DFT results

NaSr₂CuTi₂Ta₂O₁₂(001) surface (P4₂/n, tetragonal)
functional: r²SCAN
surface energy: 1.42 J/m2

palmierite-type Ba₃Nb₂O₈(0001) surface (R-3m, rhombohedral)
functional: r²SCAN
surface energy: 0.71 J/m2

Sc₆Al₂O(111) surface (Fm-3m, cubic)
functional: r²SCAN
surface energy: 1.23 J/m2

Er₂RuIr(112) surface (P4/mmm, tetragonal)
functional: r²SCAN
surface energy: 1.88 J/m2

SrCuAlSi₂S₇(0001) surface (P3₁, trigonal)
functional: r²SCAN
surface energy: 0.42 J/m2

Mg7Zn8In5N5S15 (Pmc21), (010) surface
functional: r²SCAN
surface energy: 0.61 J/m2

CoNi3 (Pmma), (010) surface
functional: r²SCAN
surface energy: 2.55 J/m2

Pt₄InSn(113) surface (Amm2, orthorhombic)
functional: r²SCAN
surface energy: 1.11 J/m2

Hf₇ZrO₁₆(100) surface (I-4m2, tetragonal)
functional: r²SCAN
surface energy: 1.55 J/m2

Hf₆PtAlSb(12-31) surface (P-6, hexagonal)
functional: r²SCAN
surface energy: 1.98 J/m2

Y3P (P63/mmc), (10-10) surface
functional: GGA-PBEsol
surface energy: 0.99 J/m2

LaYScAlO6 (P-1), (112) surface
functional: r²SCAN
surface energy: 1.27 J/m2

Y2InGe2 (P4/mbm), (310) surface
functional: r²SCAN
surface energy: 0.88 J/m2

MnB (I41/amd), (001) surface
functional: r²SCAN
surface energy: 2.30 J/m2

Y₃CuGeS₇(11-22) surface (P6₃, hexagonal)
functional: r²SCAN
surface energy: 0.73 J/m2

Ti4Ga2N (P4/mmm), (111) surface
functional: r²SCAN
surface energy: 1.80 J/m2

ZrN(20-21) surface (P6₃/mmc, hexagonal)
functional: r²SCAN
surface energy: 2.17 J/m2

ThNi₄Al(041) surface (Cmmm, orthorhombic), spin-unpolarized
functional: r²SCAN
surface energy: 1.88 J/m2

Zr₃Re₃OsBe₂(111) surface (P4₃22, tetragonal)
functional: r²SCAN
surface energy: 2.73 J/m2

NaCuTa2O6 (P42/nmc), (100) surface
functional: r²SCAN
surface energy: 1.18 J/m2

CuInTiTe₃(100) surface (P2₁/m, monoclinic)
functional: r²SCAN
remark: perhaps lowered by a distortion
surface energy: 0.17 J/m2

Hf₃P(131) surface (Cmcm, orthorhombic)
functional: r²SCAN
surface energy: 2.05 J/m2

ErReB₄(010) surface (Pbam, orthorhombic)
functional: r²SCAN
surface energy: 2.77 J/m2

MnFe₅RhPt(104) surface (P4mm, tetragonal)
functional: r²SCAN
surface energy: 2.22 J/m2